HSE06 run on Ba3CaSi2 [Ibam], Ca vacancy (remark: further charges may be stable) finished: charge-state transition level (3+/2+) referenced to the VBM = 0.00 eV, charge-state transition level (3+/2+) under the CBM = 0.34 eV, charge-state transition level (2+/2−) referenced to the VBM = 0.10 eV, charge-state transition level (2+/2−) under the CBM = 0.24 eV
DD-RSH-CAM run on TlDySe2 (thallium dysprosium selenide) [R-3m], H interstitial (H_i) (remark: 4f levels left out) finished: charge-state transition level (+/−) referenced to the VBM = 0.47 eV, charge-state transition level (+/−) under the CBM = 1.36 eV
HSE06 run on amorphous LaAlO3, Se on Al's site, mean over sites (remark: this method failed its lab check; a learned potential made the glass) finished: charge-state transition level (+/0) referenced to the VBM = 3.34 eV, charge-state transition level (+/0) under the CBM = 1.93 eV
HSE06 run on Se1 Te1 [P1], substitutional I impurity at the Se site (I_Se), 1a site at (0.5, 0.23, 0.68) finished: charge-state transition level (+/0) referenced to the VBM = 0.86 eV, charge-state transition level (+/0) under the CBM = 0.16 eV, charge-state transition level (0/−) referenced to the VBM = 0.96 eV, charge-state transition level (0/−) under the CBM = 0.06 eV